Calculated properties

Compound  Symmetry  Theory  Remark  Formation energy per atom [eV atom⁻¹]
CdV$_{4}$GaC$_{2}$  No. 187  r2SCAN+SOC  -  -0.50
Na$_{3}$AgCl$_{3}$Br  No. 221  OFR2  -  -1.53
Sn$_{4}$S$_{2}$Se$_{5}$Te  No. 156  DFT-HSE06  doubtful: it includes the strain energy of another functional's geometry  -0.33
Hf$_{2}$NiSn$_{3}$  No. 166  PET-OMat-S (machine-learned potential)  -  -0.05
RhPt3B4  C222  RPA@r2SCAN  -  -0.07
ZrMoSi$_{6}$  No. 123  DFT (LDA)  doubtful: it includes the strain energy of another functional's geometry  -0.05
Mg4Pd2SnGe  P-6m2  DFT-r2SCAN  -  -0.43
Sr$_{2}$MnHgO$_{2}$Se$_{2}$  No. 8  N12  -  -1.42
MgGd$_{3}$O  No. 221  DFT-r2SCAN  not the ground state  -1.23
BaSrCdCl$_{6}$  No. 44  DFT-PBEsol  -  -2.03
InGa$_{2}$Al  No. 47  SevenNet-l3i5 (machine-learned potential)  doubtful: it relaxed to a cell whose proportions differ from the given one's by over 8%  0.02
MgRhZn  No. 74  DFT-HSE06  -  -0.51
WNbS$_{2}$Se$_{2}$  No. 187  RPA@r2SCAN  -  -0.90
InGa$_{2}$Al$_{3}$As$_{4}$Sb$_{2}$  No. 8  SOGGA  -  -0.17
ScGaN$_{2}$  No. 10  PET-OMat-S (machine-learned potential)  -  -0.96
Li$_{6}$PO$_{5}$I  No. 216  DFT-PBEsol  -  -2.18